{"compound": "monoclinic Ba2LiAgP2", "space_group": "No. 12", "method": "DFT-PBEsol", "remark": "doubtful", "εs": 26.1}
{"compound": "monoclinic ordered NaGaS0.5Se1.5", "space_group": "No. 5", "method": "DFT-PBEsol", "εs": 9.4}
{"compound": "orthorhombic MgCd2SeTe2", "space_group": "No. 44", "method": "DFT-PBEsol", "remark": "doubtful", "εs": 10.2}
{"compound": "triclinic ordered Al2STe0.5Se1.5", "space_group": "No. 1", "method": "DFT-PBEsol", "εs": 9.1}
{"compound": "tetragonal LiHg2AlSe4", "space_group": "No. 82", "system": "biaxial ε∥ = +2%, (110) plane", "method": "DFT-r2SCAN", "remark": "doubtful", "εs": 14.9}
{"compound": "orthorhombic TlNbO4", "space_group": "No. 30", "method": "DFT-r2SCAN", "εs": 27.3}
{"compound": "titanium dioxide(B)", "space_group": "No. 12", "system": "[001], [010] shear strain component = +1.5%", "measured": "unstrained TiO2 (phase not stated): static permittivity = 104 (ceramic, microwave)", "method": "DFT-PBEsol", "εs": 31.7}
{"compound": "tetragonal BVO4", "space_group": "No. 141", "method": "DFT-PBEsol", "remark": "doubtful", "εs": 24.7}
{"compound": "monoclinic ordered Al0.5Ga0.5TaO4", "space_group": "No. 8", "method": "DFT-r2SCAN", "εs": 12.1}
{"compound": "monoclinic MgSiPAs", "space_group": "No. 9", "method": "DFT-r2SCAN", "εs": 10.5}
{"compound": "cubic CsK2P", "space_group": "No. 225", "method": "DFT-r2SCAN", "εs": 19.0}
{"compound": "tetragonal SrCuTeF", "space_group": "No. 129", "system": "+1.2% uniaxial deformation along [100]", "method": "DFT-r2SCAN", "εs": 12.7}